First-principles data

Task: estimate the r2SCAN meta-GGA result for an As(Ge) center in BaAuGe (P213, cubic) (1/8 substitution).
Answer: substitution energy -0.6 eV

Task: estimate the optB88-vdW result for a Pb(Ir) center in Nb3Ir (Pm-3n, cubic) (1/8 substitution) (remark: doubtful: it includes the strain energy of another functional's geometry).
Answer: substitution energy 3.1 eV